Calculated properties

At the r2SCAN level, an O atom (neighbours Ga at 1.89 Å (which has 4 O), In at 2.08 Å (3 O), In at 2.17 Å (5 O); 3.21 Å from the defect) at an O vacancy holding one H (charge 0; as H on metal; the missing O was bonded to 2 In, 1 Ga and 1 Zn; nearest metals Ga at 1.8 Å, Zn at 2.0 Å, In at 2.3 Å, In at 3.6 Å and In at 3.7 Å) in amorphous phase of InGaZnO4 (270 K/ps quench) (remark: a learned potential made the glass; this form is never the stable one in HSE06) shows a net s spin on the atom (in its PAW sphere) of 0.008 electrons and a net p spin on the atom (in its PAW sphere) of 0.063 electrons.

According to r2SCAN, an O atom (neighbours Ga at 1.88 Å (which has 5 O), Ga at 1.89 Å (3 O), Zn at 2.01 Å (4 O); 2.89 Å from the defect) at an O vacancy (charge +1; the missing O was bonded to 3 Ga; nearest metals Ga at 1.9 Å, Ga at 2.1 Å, Ga at 2.9 Å, Ga at 3.0 Å and Zn at 3.5 Å) in amorphous GaZnO_x (Ga/Zn = 5/1) (remark: a learned potential made the glass; this form is never the stable one in HSE06) has a net s spin on the atom (in its PAW sphere) of 0.005 electrons and a net p spin on the atom (in its PAW sphere) of 0.055 electrons.

According to r2SCAN, a Ga atom (neighbours O at 1.86, 1.91, 1.91 and 1.92 Å; nearest metal Ga at 2.82 Å; 1.78 Å from the defect) at an O vacancy with one H 2.9 Å away (charge 0; as H on metal; the missing O was bonded to 3 Ga; the metals nearest to the vacant site are Ga at 1.4 Å, Ga at 1.8 Å, Ga at 2.6 Å, Ga at 3.4 Å and Ga at 3.5 Å) in amorphous Ga2O3 (remark: a learned potential made the glass; this form is never the stable one in HSE06) has a net s spin on the atom (in its PAW sphere) of 0.018 electrons, a net p spin on the atom (in its PAW sphere) of 0.033 electrons and a net d spin on the atom (in its PAW sphere) of 0.020 electrons.

At the HSE06 on r2SCAN geometries level, a Zn atom (neighbours O at 1.98, 1.99, 2.06 and 2.08 Å; nearest metal Zn at 2.82 Å; 4.18 Å from the defect) at an O vacancy with one H 3.8 Å away (charge 0; as H on metal; the missing O was bonded to 2 In and 1 Zn; the metals nearest to the vacant site are Zn at 1.6 Å, Ga at 1.8 Å, Zn at 2.2 Å, Zn at 3.1 Å and In at 3.1 Å) in amorphous In-Ga-Zn-O (In:Ga:Zn = 2:1:2) (remark: a learned potential made the glass; this form is never the stable one in HSE06) shows a net s spin on the atom (in its PAW sphere) of 0.005 electrons, a net p spin on the atom (in its PAW sphere) of 0.003 electrons and a net d spin on the atom (in its PAW sphere) of 0.001 electrons.

At the r2SCAN level, an In atom (neighbours O at 2.09, 2.15, 2.17, 2.18, 2.20 and 2.30 Å; nearest metal In at 3.04 Å; 4.76 Å from the defect) at an O vacancy (charge +1; the missing O was bonded to 3 Ga; nearest metals Ga at 1.6 Å, Ga at 1.8 Å, Ga at 2.1 Å, In at 3.1 Å and Ga at 3.6 Å) in amorphous In-Ga oxide (In:Ga = 1:2) (remark: a learned potential made the glass; it may ionize in a larger cell; this form is never the stable one in HSE06) shows a net s spin on the atom (in its PAW sphere) of 0.004 electrons, a net p spin on the atom (in its PAW sphere) of 0.001 electrons and a net d spin on the atom (in its PAW sphere) of 0.001 electrons.

At the HSE06 on r2SCAN geometries level, a Zn atom (neighbours O at 1.94, 2.02, 2.18 and 2.22 Å; nearest metal Zn at 2.78 Å; 3.61 Å from the defect) at an O vacancy holding one H (charge 0; as H on metal; the missing O was bonded to 1 Ga and 3 Zn; nearest metals Zn at 1.7 Å, Zn at 2.0 Å, Ga at 2.2 Å, Zn at 2.7 Å and Zn at 3.0 Å) in amorphous GaZnO_x (Ga/Zn = 1/1) (remark: a learned potential made the glass; it may ionize in a larger cell; this form is never the stable one in HSE06) shows a net s spin on the atom (in its PAW sphere) of 0.073 electrons, a net p spin on the atom (in its PAW sphere) of 0.042 electrons and a net d spin on the atom (in its PAW sphere) of 0.009 electrons.

At the r2SCAN level, an O atom (neighbours Zn at 1.89 Å (which has 4 O), In at 2.20 Å (3 O), In at 2.21 Å (6 O), In at 2.25 Å (6 O); 3.64 Å from the defect) at an O vacancy holding one H (charge 0; as H on metal; the missing O was bonded to 2 In and 1 Zn; nearest metals Zn at 1.9 Å, In at 1.9 Å, In at 2.9 Å, In at 2.9 Å and Ga at 3.2 Å) in amorphous In-Ga-Zn oxide (In:Ga:Zn = 4:2:3) (remark: a learned potential made the glass; this form is never the stable one in HSE06) shows a net s spin on the atom (in its PAW sphere) of 0.006 electrons and a net p spin on the atom (in its PAW sphere) of 0.079 electrons.

According to r2SCAN, an O atom (neighbours Ga at 1.91 Å (which has 4 O), In at 2.05 Å (4 O), In at 2.19 Å (5 O); 3.4 Å from the defect) at an O vacancy with one H 3.4 Å away (charge 0; as H on metal; the missing O was bonded to 3 In and 1 Ga; the metals nearest to the vacant site are In at 1.6 Å, Ga at 2.2 Å, In at 2.3 Å, In at 3.3 Å and Ga at 3.6 Å) in amorphous InGaO_x (In/Ga = 1/1) (remark: a learned potential made the glass; this form is never the stable one in HSE06) has a net s spin on the atom (in its PAW sphere) of 0.004 electrons and a net p spin on the atom (in its PAW sphere) of 0.060 electrons.

According to LAK on r2SCAN geometries, a Ga atom (neighbours O at 1.86, 1.87 and 1.88 Å; nearest metal Zn at 2.68 Å; 1.86 Å from the defect) with the most spin in its sphere at an O vacancy holding one H (charge 0; as H on metal; the missing O was bonded to 1 Ga and 3 Zn; nearest metals Zn at 1.6 Å, Ga at 1.9 Å, Zn at 2.3 Å, Zn at 2.3 Å and Ga at 3.2 Å) in amorphous GaZnO_x (Ga/Zn = 1/5) (remark: a learned potential made the glass; it may ionize in a larger cell; this form is never the stable one in HSE06) has a net s spin on the atom (in its PAW sphere) of 0.142 electrons, a net p spin on the atom (in its PAW sphere) of 0.108 electrons and a net d spin on the atom (in its PAW sphere) of -0.001 electrons.

At the LAK on r2SCAN geometries level, an H atom (neighbours Ga at 1.64 Å (which has 4 O), Zn at 1.78 Å (4 O); nearest O at 2.44 and 2.47 Å) at an O vacancy holding one H (charge 0; as H on metal; the missing O was bonded to 1 Ga and 3 Zn; nearest metals Zn at 1.5 Å, Ga at 2.0 Å, Zn at 2.5 Å, Ga at 3.1 Å and Zn at 3.1 Å) in amorphous In-Ga-Zn oxide (In:Ga:Zn = 1:3:6) (remark: a learned potential made the glass; this form is never the stable one in HSE06) shows a net s spin on the atom (in its PAW sphere) of 0.004 electrons.

According to HSE06 on r2SCAN geometries, a Ga atom (neighbours O at 1.83, 1.84 and 1.90 Å; H at 1.65 Å; nearest metal Ga at 3.04 Å; 1.65 Å from the defect) at an O vacancy holding one H (charge 0; as H on metal; the missing O was bonded to 1 Ga and 3 Zn; nearest metals Zn at 1.7 Å, Zn at 2.0 Å, Zn at 2.1 Å, Ga at 2.2 Å and Zn at 3.3 Å) in amorphous GaZnO_x (Ga/Zn = 1/2) (remark: a learned potential made the glass; this form is never the stable one in HSE06) has a net s spin on the atom (in its PAW sphere) of 0.031 electrons, a net p spin on the atom (in its PAW sphere) of 0.045 electrons and a net d spin on the atom (in its PAW sphere) of 0.008 electrons.

At the r2SCAN level, a Zn atom (neighbours O at 1.92, 1.96, 2.05 and 2.08 Å; nearest metal Ga at 2.82 Å; 5.16 Å from the defect) at an O vacancy (charge +1; the missing O was bonded to 2 Ga and 1 Zn; nearest metals Ga at 1.9 Å, Zn at 2.2 Å, Ga at 2.7 Å, Ga at 3.1 Å and Ga at 3.3 Å) in amorphous GaZnO_x (Ga/Zn = 2/1) (remark: a learned potential made the glass; this form is never the stable one in HSE06) shows a net s spin on the atom (in its PAW sphere) of 0.004 electrons, a net p spin on the atom (in its PAW sphere) of 0.003 electrons and a net d spin on the atom (in its PAW sphere) of 0.002 electrons.

According to LAK on r2SCAN geometries, a Ga atom (neighbours O at 1.82, 1.83, 1.85 and 1.89 Å; nearest metal In at 3.01 Å; 4.78 Å from the defect) at an O vacancy holding one H (charge 0; as H on metal; the missing O was bonded to 1 In and 2 Ga; nearest metals Ga at 1.8 Å, Ga at 2.0 Å, In at 2.4 Å, Zn at 3.3 Å and In at 3.6 Å) in amorphous In-Ga-Zn-O (In:Ga:Zn = 1:3:2) (remark: a learned potential made the glass; this form is never the stable one in HSE06) has a net s spin on the atom (in its PAW sphere) of 0.002 electrons, a net p spin on the atom (in its PAW sphere) of 0.000 electrons and a net d spin on the atom (in its PAW sphere) of 0.002 electrons.

At the LAK on r2SCAN geometries level, an In atom (neighbours O at 2.09, 2.14, 2.18, 2.23 and 2.24 Å; nearest metal Zn at 2.96 Å; 5.12 Å from the defect) at an O vacancy with one H 3.5 Å away (charge 0; as H on metal; the missing O was bonded to 1 Ga and 3 Zn; the metals nearest to the vacant site are Zn at 1.6 Å, Zn at 2.0 Å, Zn at 2.0 Å, Zn at 2.2 Å and Zn at 3.2 Å) in amorphous In-Ga-Zn-O (In:Ga:Zn = 2:1:3) (remark: a learned potential made the glass; this form is never the stable one in HSE06) shows a net s spin on the atom (in its PAW sphere) of 0.003 electrons, a net p spin on the atom (in its PAW sphere) of 0.001 electrons and a net d spin on the atom (in its PAW sphere) of 0.000 electrons.

According to r2SCAN, a Zn atom (neighbours O at 1.93, 1.95 and 2.05 Å; H at 1.72 Å; nearest metal Zn at 2.81 Å; 1.72 Å from the defect) at an O vacancy with one H 3.3 Å away (charge 0; as H on metal; the missing O was bonded to 1 In and 2 Zn; the metals nearest to the vacant site are In at 2.0 Å, In at 2.0 Å, In at 2.6 Å, In at 2.7 Å and In at 3.8 Å) in amorphous InZnO_x (In/Zn = 2/1) (remark: a learned potential made the glass; it may ionize in a larger cell; this form is never the stable one in HSE06) has a net s spin on the atom (in its PAW sphere) of 0.005 electrons, a net p spin on the atom (in its PAW sphere) of 0.011 electrons and a net d spin on the atom (in its PAW sphere) of 0.006 electrons.

At the HSE06 on r2SCAN geometries level, an In atom (neighbours O at 2.15, 2.15, 2.18, 2.20, 2.26 and 2.41 Å; nearest metal Ga at 2.98 Å; 4.31 Å from the defect) at an O vacancy holding one H (charge 0; as H on metal; the missing O was bonded to 4 Ga; nearest metals Ga at 1.9 Å, Ga at 2.1 Å, Ga at 2.5 Å, Ga at 2.5 Å and Ga at 2.6 Å) in amorphous In-Ga oxide (In:Ga = 1:5) (remark: a learned potential made the glass; it may ionize in a larger cell; this form is never the stable one in HSE06) shows a net s spin on the atom (in its PAW sphere) of 0.006 electrons, a net p spin on the atom (in its PAW sphere) of 0.002 electrons and a net d spin on the atom (in its PAW sphere) of 0.001 electrons.

At the HSE06 on r2SCAN geometries level, an O atom (neighbours In at 2.15 Å (which has 6 O), In at 2.15 Å (5 O), In at 2.21 Å (6 O), In at 2.38 Å (4 O); 3.65 Å from the defect) at an O vacancy holding one H (charge 0; as H on metal; the missing O was bonded to 2 In and 2 Zn; nearest metals Zn at 1.9 Å, In at 2.3 Å, In at 2.3 Å, Zn at 2.5 Å and Zn at 3.1 Å) in amorphous In-Ga-Zn oxide (In:Ga:Zn = 3:1:1) (remark: a learned potential made the glass; it may ionize in a larger cell; this form is never the stable one in HSE06) shows a net s spin on the atom (in its PAW sphere) of 0.006 electrons and a net p spin on the atom (in its PAW sphere) of 0.026 electrons.

According to HSE06 on r2SCAN geometries, an O atom (neighbours Ga at 1.89 Å (which has 4 O), Ga at 1.91 Å (3 O), In at 2.38 Å (6 O), In at 2.44 Å (7 O); 3.16 Å from the defect) at an O vacancy with one H 2.6 Å away (charge 0; as H on metal; the missing O was bonded to 2 In and 1 Ga; the metals nearest to the vacant site are Ga at 1.9 Å, In at 2.3 Å, In at 2.3 Å, Ga at 3.0 Å and In at 3.4 Å) in amorphous InGaO_x (In/Ga = 3/1) (remark: a learned potential made the glass; this form is never the stable one in HSE06) has a net s spin on the atom (in its PAW sphere) of 0.005 electrons and a net p spin on the atom (in its PAW sphere) of 0.049 electrons.

According to LAK on r2SCAN geometries, an In atom (neighbours O at 2.09, 2.16, 2.16, 2.31 and 2.57 Å; nearest metal Ga at 3.18 Å; 2.05 Å from the defect) with the most spin in its sphere at an O vacancy with one H 3.6 Å away (charge 0; as H on metal; the missing O was bonded to 1 In, 1 Ga and 2 Zn; the metals nearest to the vacant site are In at 2.0 Å, In at 2.0 Å, Zn at 2.1 Å, Ga at 2.6 Å and Zn at 3.3 Å) in amorphous In-Ga-Zn oxide (In:Ga:Zn = 1:1:2) (remark: a learned potential made the glass; it may ionize in a larger cell; this form is never the stable one in HSE06) has a net s spin on the atom (in its PAW sphere) of 0.069 electrons, a net p spin on the atom (in its PAW sphere) of 0.044 electrons and a net d spin on the atom (in its PAW sphere) of 0.009 electrons.

At the LAK on r2SCAN geometries level, an O atom (neighbours Zn at 1.96 Å (which has 4 O), Zn at 1.96 Å (4 O), Zn at 1.98 Å (3 O), In at 2.16 Å (6 O); 3.08 Å from the defect) at an O vacancy with one H 4.0 Å away (charge 0; as H on metal; the missing O was bonded to 4 Zn; the metals nearest to the vacant site are Zn at 1.7 Å, Zn at 1.9 Å, Zn at 2.0 Å, In at 2.5 Å and Zn at 3.2 Å) in amorphous In-Ga-Zn-O (In:Ga:Zn = 5:1:6) (remark: a learned potential made the glass; it may ionize in a larger cell; this form is never the stable one in HSE06) shows a net s spin on the atom (in its PAW sphere) of 0.004 electrons and a net p spin on the atom (in its PAW sphere) of 0.039 electrons.

According to HSE06 on r2SCAN geometries, an O atom (neighbours Zn at 1.85 Å (which has 3 O), In at 2.06 Å (4 O), In at 2.10 Å (6 O); 3.24 Å from the defect) at an O vacancy with one H 6.0 Å away (charge 0; as H on metal; the missing O was bonded to 1 In and 2 Ga; the metals nearest to the vacant site are In at 2.0 Å, Zn at 2.2 Å, Ga at 2.5 Å, Ga at 3.0 Å and In at 3.1 Å) in amorphous In-Ga-Zn-O (In:Ga:Zn = 2:3:1) (remark: a learned potential made the glass; this form is never the stable one in HSE06) has a net s spin on the atom (in its PAW sphere) of 0.008 electrons and a net p spin on the atom (in its PAW sphere) of 0.051 electrons.

At the LAK on r2SCAN geometries level, an H atom (neighbours Zn at 1.57 Å (which has 3 O), In at 1.95 Å (4 O); nearest O at 2.34 and 2.54 Å) at an O vacancy with one H 3.6 Å away (charge 0; as H on metal; the missing O was bonded to 2 In and 2 Zn; the metals nearest to the vacant site are In at 1.9 Å, In at 2.2 Å, Zn at 2.3 Å, Zn at 2.5 Å and In at 3.5 Å) in amorphous In-Ga-Zn-O (In:Ga:Zn = 1:1:4) (remark: a learned potential made the glass; it may ionize in a larger cell; this form is never the stable one in HSE06) shows a net s spin on the atom (in its PAW sphere) of 0.001 electrons.

According to r2SCAN, a Zn atom (neighbours O at 1.95, 1.96, 1.99 and 2.05 Å; nearest metal Zn at 2.82 Å; 4.84 Å from the defect) at an O vacancy with one H 3.3 Å away (charge 0; as H on metal; the missing O was bonded to 4 Zn; the metals nearest to the vacant site are In at 1.8 Å, Zn at 2.0 Å, Zn at 2.1 Å, In at 2.5 Å and Zn at 3.4 Å) in amorphous In-Zn oxide (In:Zn = 1:5) (remark: a learned potential made the glass; it may ionize in a larger cell; this form is never the stable one in HSE06) has a net s spin on the atom (in its PAW sphere) of 0.003 electrons, a net p spin on the atom (in its PAW sphere) of 0.003 electrons and a net d spin on the atom (in its PAW sphere) of 0.002 electrons.

At the r2SCAN level, an In atom (neighbours O at 2.03, 2.04, 2.17, 2.22, 2.33 and 2.48 Å; nearest metal In at 3.07 Å; 4.85 Å from the defect) at an O vacancy holding one H (charge 0; as H on metal; the missing O was bonded to 2 In, 1 Ga and 1 Zn; nearest metals Zn at 1.9 Å, Ga at 2.0 Å, In at 2.5 Å, In at 3.0 Å and In at 3.6 Å) in amorphous In-Ga-Zn-O (In:Ga:Zn = 3:2:1) (remark: a learned potential made the glass; it may ionize in a larger cell; this form is never the stable one in HSE06) shows a net s spin on the atom (in its PAW sphere) of 0.007 electrons, a net p spin on the atom (in its PAW sphere) of 0.001 electrons and a net d spin on the atom (in its PAW sphere) of 0.000 electrons.